Compound & Case & Method & Remark & Normal component of the HfCl4 kinetic energy after 251.04 fs [eV] & Normal component of the HfCl4 kinetic energy after 299.03 fs [eV] & Normal component of the HfCl4 kinetic energy after 353.03 fs [eV] & Normal component of the HfCl4 kinetic energy after 410.03 fs [eV] & Normal component of the HfCl4 kinetic energy after 470.03 fs [eV] & Normal component of the HfCl4 kinetic energy after 536.03 fs [eV] \\
\hline
initially bare amorphous HfO2 surface with O replaced by 2 Cl (7.5 per nm²) & recoil ejection of HfCl4 from the surface, HfCl4 incl. shared ligands, outward surface-normal recoil of 5.693 eV (one trajectory), 2 Hf-Cl, 1 Cl-Hf surface bonds, Hf 1.39 Å below the top atom, 1.19 nm² cell, 0 K & r2SCAN molecular dynamics & a learned potential made the glass & 1.93 & 1.53 & 1.41 & 1.18 & 1.01 & 0.94 \\